According to HSE06, a Vac_Mn[0] center in ScMnFe4 (#216) (24-atom host supercell, chemical potentials taken from the elemental phases) (remark: doubtful: it includes the strain energy of another functional's geometry) has a defect formation energy of 2.00 eV.
At the rev-vdW-DF2 level, Zn substituting for Al (next to 3 Al, 8 Ru and 3 Ti) in Ti2Ru4PtAl3 (Cm) (1 in 9) shows a density of states within about 0.4 eV of the Fermi energy of 0.432 states/eV per atom.
At the PET-MAD-S 1.6 (machine-learned potential) level, Zr3S (Cmcm) shows a ΔHf of -0.94 eV per atom.
According to PBEsol, the (100) face of Ca2Ni2Ge (#15) (film 8.9 angstroms in thickness) has a surface energy of 1.00 J/m^2.
At the HSE06 level, an In_Nb center (site 1 of 2) in NbRh (#51) (1 out of 12) shows a density of states within about 0.4 eV of the Fermi energy of 0.656 states/eV per atom.
At the rMS-RPBEl level, an Au_i[0] center in NiAu7 (#225) (supercell of 32 atoms, under nickel-rich conditions) (remark: doubtful: it includes the strain energy of another functional's geometry) shows a defect formation energy of 1.93 eV.
At the PBEsol level, a Na_Al center in chalcopyrite AgAlS2 (10% Na substitution) shows a computed largest spacing between adjacent energy levels near the Fermi level of 1.752 eV and a computed ε(lowest unoccupied) − ε(highest occupied) of 0.000 eV. Measurements on undoped AgAlS2 (chalcopyrite, I-42d) find a band gap of 3.13 eV.
At the r2SCAN level, the (010) face of Ta2WMo2 (#42) (film 9.1 angstroms in thickness) shows a surface energy of 2.87 J/m^2.
According to HSE06, the (100) face of TiW4 (#87) (film 10.6 angstroms in thickness) has an electron work function of 4.42 eV.
According to r2SCAN+D3(BJ), the (100) face of Y2GaSi2 (#71) (film 6.0 angstroms in thickness) has an electron work function of 3.50 eV.
At the r2SCAN level, the (11-20) surface of SrHOCl (P63mc) (8.2 Å film) shows a surface energy of 0.50 J/m^2.
At the LDA level, Ti2MnSe6 (#12) shows a density of states within about 0.4 eV of the Fermi energy of 0.422 states/eV per atom, a DOS spin polarization near EF of 5.66 % and a maximum local spin moment of 3.248 μB.
At the TM level, the (0001) face of MnFe3 (#194) (film 3.9 angstroms in thickness) (remark: doubtful: it includes the strain energy of another functional's geometry) shows a surface energy of 2.32 J/m^2.
At the r2SCAN level, TiSiGe (#43) shows a V/N of 14.9 Å³/atom.
At the LAK level, a P_O center in MgHOF (#62) (1 out of 8) shows a total spin moment ms of the cell of 1 μB and a maximum local spin moment of 0.384 μB.
At the HSE06 level, Sr4BiP2 (#122) shows a C33 of 81.01 GPa, a C44 of 8.86 GPa and a Voigt-Reuss-Hill Poisson ratio ν_VRH of 0.353.
At the LDA level, the (010) face of BaScAuS3 (#11) (film 9.8 angstroms in thickness) shows an EA of 4.22 eV.
According to PBEsol, the (010) face of HNiOCl (#160) (film 6.5 angstroms in thickness) has an EA of 5.47 eV.
At the PET-MAD-S 1.6 (machine-learned potential) level, Ti6AuGa5 (#71) shows a softest optical mode frequency at q = 0 (negative if unstable) of 96.88 1/cm.
At the r2SCAN level, a Ta_Zr center in ZrGeO4 (#15) (1 out of 4) shows a lattice parameter a of 6.888 Å, a b-axis length of 10.47 Å, a unit cell dimension c of 4.873 Å, an average bond length at the dopant site (8 nearest neighbors) of 2.171 Å and a relative change in volume per atom of -1.217 %.
At the r2SCAN level, a Cd_Co center in CsCl-type CoSi (1 out of 16) shows a lattice parameter a of 2.799 Å, an average bond length at the dopant site (8 nearest neighbors) of 2.570 Å and a relative change in volume per atom of 3.901 %.
At the PBEsol+DMFT level, a Li_Co center in L12 TiCo3 (1 out of 24) shows a maximum dynamically screened moment of a d shell in the paramagnetic state of 0.427 μB and a maximum equal-time d-shell moment of 1.623 μB.
At the r2SCAN level, V2MoMn (#225) shows a lattice parameter a of 5.920 Å.
At the r2SCAN level, a Se_Cd[0] center (site 1 of 2) in Cd3SnSe4 (#123) (32-atom host supercell, chemical potentials taken from the elemental phases) shows a defect formation energy of 2.22 eV.
At the PET-MAD-S 1.6 (machine-learned potential) level, a Vac_In[0] center in Sr5InGe2 (#69) (32-atom host supercell, chemical potentials taken from the elemental phases) shows a defect formation energy of 1.57 eV.
According to PBEsol, Ta5Nb2Ni6 (#166) has a density of states within about 0.4 eV of the Fermi energy of 0.956 states/eV per atom, a VRH shear modulus G of 103.6 GPa, an E_VRH of 270.4 GPa, a C11 of 387.7 GPa, a C12 of 159.2 GPa and a C13 of 146.9 GPa.
At the PBEsol level, an Ir_Mg[0] center (next to 2 Ir and 7 Mg) in Mg6Ir (#63) (supercell of 42 atoms, under iridium-rich conditions) shows a defect formation energy of 0.61 eV.
At the PBEsol level, a H_i[0] center in BaRh2Zn (#160) (32 atoms per supercell) shows a density of states within about 0.4 eV of the Fermi energy of 0.785 states/eV per atom.
According to evGW0@PBEsol, a sheet of SbS2 (C2/m) (1 layer) has a computed VBM–CBM gap of 2.74 eV.
At the r2SCAN level, Ga4Al2P3Sb3 (#6) shows a lattice parameter a of 7.117 Å, a b-axis length of 4.106 Å and a unit cell dimension c of 10.08 Å.
At the LDA level, a neutral O vacancy (site 3 of 4) in MgZn6O7 (Imm2) (28-atom cell, from the pure elements) (remark: doubtful: it includes the strain energy of another functional's geometry) shows a defect formation energy of 4.34 eV.
At the PBEsol level, TiO2 (#194) shows an effective mass of electrons of 0.99 m₀. Experimentally, TiO2 (anatase, I41/amd) has an electron mass of 1 m_e (single crystal).